gaseous Sn3(Me)6S3 in the saturated vapor over solid Sn3(Me)6S3, molecular crystal, space group P21/c, 8 formula units per primitive cell
functional: PBE0-D4//rev-vdW-DF2
remark: the same calculation in rev-vdW-DF2 missed its lab check on differences between like compounds; melting and decomposition are ignored; this method overstates metal-organics' vapor pressures, on average over tenfold
mole fraction (at the temperature where the vapor pressure is 1 Torr): 1

gaseous In2(C4H7O3)2(Me)4 in the saturated vapor over solid In2(C4H7O3)2(Me)4 (C4H7O3 has SMILES COC(=O)C(C)[O-]), molecular crystal, space group P1, 1 formula unit per primitive cell
functional: r2SCAN-D4//rev-vdW-DF2
remark: the same calculation in rev-vdW-DF2 missed its lab check on differences between like compounds; melting and decomposition are ignored; this method overstates metal-organics' vapor pressures, on average over tenfold; a very soft mode may overstate the entropy and pressure
mole fraction (at the temperature where the vapor pressure is 1 Torr): 1

gaseous Ga2(C4H7O3)2(Me)4 in the saturated vapor over solid Ga2(C4H7O3)2(Me)4 (C4H7O3 has SMILES COC(=O)C(C)[O-]), molecular crystal, P21, Z = 2 (primitive cell)
functional: r2SCAN-D4//rev-vdW-DF2
remark: the same calculation in rev-vdW-DF2 missed its lab check on differences between like compounds; melting and decomposition are ignored; this method overstates metal-organics' vapor pressures, on average over tenfold
mole fraction (at the temperature where the vapor pressure is 1 Torr): 0.99

gaseous AgC17H34O2P in the saturated vapor over solid Ag2(thd)2(PEt3)2, molecular solid, space group: P-1, formula units per primitive cell: 2
functional: r2SCAN+rVV10//rev-vdW-DF2
remark: the same calculation in rev-vdW-DF2 missed its lab check on differences between like compounds; melting and decomposition are ignored; a very soft mode may overstate the entropy and pressure
mole fraction (at the temperature where the vapor pressure is 1 Torr): 1

gaseous Hg2I4 in the saturated vapor over solid HgI2, layered, space group P42/nmc, Z = 8 per primitive cell
functional: PBE0-D4//rev-vdW-DF2
remark: the same calculation in rev-vdW-DF2 missed its lab check on differences between like compounds; melting and decomposition are ignored
mole fraction (at the temperature where the vapor pressure is 1 Torr): 3.3e-05

gaseous RhF5 in the saturated vapor over solid Rh4F20, molecular solid, space group: P21/c, formula units per primitive cell: 2
functional: PBE0-D4//rev-vdW-DF2
remark: the same calculation in rev-vdW-DF2 missed its lab check on differences between like compounds; melting and decomposition are ignored; the crystal's vibrations may need more k-points; a free molecule has an imaginary mode; a free molecule's electronic state is unsure
mole fraction (at the temperature where the vapor pressure is 1 Torr): 5.5e-11

gaseous Al2(C6H14NO)2(Me)4 in the saturated vapor over solid Al2(C6H14NO)2(Me)4 (C6H14NO has SMILES CC(C)N([O-])C(C)C), crystal of discrete molecules packed in P-1, 1 f.u. in the primitive cell
functional: PBE0-D4//rev-vdW-DF2
remark: the same calculation in rev-vdW-DF2 missed its lab check on differences between like compounds; melting and decomposition are ignored; this method overstates metal-organics' vapor pressures, on average over tenfold; a very soft mode may overstate the entropy and pressure
mole fraction (at the temperature where the vapor pressure is 1 Torr): 1

gaseous Mg2(thd)2(dmamp)2 in the saturated vapor over solid Mg2(thd)2(dmamp)2, crystal of discrete molecules packed in P-1, 1 f.u. in the primitive cell
functional: PBE0-D4//rev-vdW-DF2
remark: the same calculation in rev-vdW-DF2 missed its lab check on differences between like compounds; melting and decomposition are ignored; this method overstates metal-organics' vapor pressures, on average over tenfold; a very soft mode may overstate the entropy and pressure
mole fraction (at the temperature where the vapor pressure is 1 Torr): 1

gaseous GaC8H20NO in the saturated vapor over solid Ga2(C6H14NO)2(Me)4 (C6H14NO has SMILES CC(C)N([O-])C(C)C), molecular solid, space group P-1, 1 formula unit in the primitive cell, assumed isostructural with the aluminum analog
functional: r2SCAN-D4//rev-vdW-DF2
remark: the same calculation in rev-vdW-DF2 missed its lab check on differences between like compounds; melting and decomposition are ignored; this method overstates metal-organics' vapor pressures, on average over tenfold
mole fraction (at the temperature where the vapor pressure is 1 Torr): 0.0027

gaseous Pb2(hmds)2(OiPr)2 in the saturated vapor over solid Pb2(hmds)2(OiPr)2, molecular crystal, space group P-1, 1 formula unit per primitive cell
functional: PBE0-D4//rev-vdW-DF2
remark: the same calculation in rev-vdW-DF2 missed its lab check on differences between like compounds; melting and decomposition are ignored; this method overstates metal-organics' vapor pressures, on average over tenfold
mole fraction (at the temperature where the vapor pressure is 1 Torr): 1

gaseous Zr2(NMe2)8 in the saturated vapor over solid Zr2(NMe2)8, molecular crystal, C2/c symmetry, primitive-cell Z = 2, hypothetical structure with the Hf analogue as template
functional: r2SCAN+rVV10//rev-vdW-DF2
remark: the same calculation in rev-vdW-DF2 missed its lab check on differences between like compounds; melting and decomposition are ignored; a very soft mode may overstate the entropy and pressure
mole fraction (at the temperature where the vapor pressure is 1 Torr): 4.3e-09

gaseous Hf2(C6H15NSi)2(NMe2)4 in the saturated vapor over solid Hf2(C6H15NSi)2(NMe2)4 (C6H15NSi has SMILES CC(C)(C)[Si](C)(C)[N-2]), molecular solid, space group: P21/c, formula units per primitive cell: 2
functional: r2SCAN+rVV10//rev-vdW-DF2
remark: the same calculation in rev-vdW-DF2 missed its lab check on differences between like compounds; melting and decomposition are ignored
mole fraction (at the temperature where the vapor pressure is 1 Torr): 1

gaseous Mg2(C8H11N2)2(tBu)2 in the saturated vapor over solid Mg2(C8H11N2)2(tBu)2 (C8H11N2 has SMILES CC(C)N=Cc1ccc[n-]1), molecular crystal, space group P-1, 1 formula unit per primitive cell
functional: r2SCAN-D4//rev-vdW-DF2
remark: the same calculation in rev-vdW-DF2 missed its lab check on differences between like compounds; melting and decomposition are ignored; this method overstates metal-organics' vapor pressures, on average over tenfold
mole fraction (at the temperature where the vapor pressure is 1 Torr): 0.71